Computed values

S1 Se1 Te2 Zn4 in P3m1 by PBE -> lattice parameter a 4.162 Å, c 13.60 Å
BiSbTe3 in P21/m, sheet, 1 layer by r²SCAN+D3(BJ) -> average distance from each atom to its closest neighbor 3.014 Å, thickness excluding van der Waals radii 7.481 Å, lattice parameter a 4.315 Å, b-axis lattice constant 7.488 Å
manganese thiophosphate in C2/m, neutral manganese vacancy, 30-atom cell, from the pure elements by PET-OMat-S (machine-learned potential) (remark: doubtful: it includes the strain energy of another functional's geometry) -> formation enthalpy 0.90 eV
Al1 In1 K2 Te4 in I-42m by PBEsol -> bulk modulus B0 20 GPa
Ga1 Ge2 Sb1 Te5 in P3m1, neutral antimony vacancy, 36-atom cell, from the pure elements by rev-vdW-DF2 -> formation enthalpy 1.04 eV
Al1 Ga1 In2 S6 in P1 by LDA (remark: doubtful: it includes the strain energy of another functional's geometry) -> enthalpy of mixing ΔH_mix from the Cc end members InGaS3 and InAlS3 0.606 meV/atom
Al1 Ga1 In2 Se4, 2D form by MACE-MPA-0+D3(BJ) (machine-learned potential) -> max. Γ phonon freq. (computed cell) 359.0 1/cm, alloy formation energy referenced to the corresponding InGaSe2 and InAlSe2 sheets -11.81 meV/atom
Fe1 Si2 V1 in P21, (001) face, 9.1 Å film by LDA (remark: doubtful) -> electronic DOS in a window of about ±0.2 eV centered on the Fermi energy 0.797 states/eV per atom
dipotassium monosulfide in Fm-3m, neutral lithium interstitial, 24-atom cell by PBEsol -> largest atomic shift in the host crystal 2.636 Å
Bi4 Sb2 Te9 in C2/m, 2D form, 1 layer by PBE+D3(BJ) -> E_vac − E_CBM 4.28 eV
ordered Hg0.25Zn0.75S in Cm, (010) face, 5.9 Å film by PBE -> theoretical VBM–CBM gap 2.08 eV
ordered Mg0.75Zn0.25O in Cmmm by r2SCAN -> formation enthalpy -2.67 eV per atom